Simulation summary

We ran PBEsol on GeSi3C3Sn (P3m1) and found that its lattice constant a is 3.354 Å and its lattice constant c is 11.41 Å.
We ran PBEsol on a neutral missing gallium atom (V(Ga)) in zinc-blende GaP (No. 216) (32-atom cell, Ga-rich growth conditions) and found that its formation energy is 4.4 eV.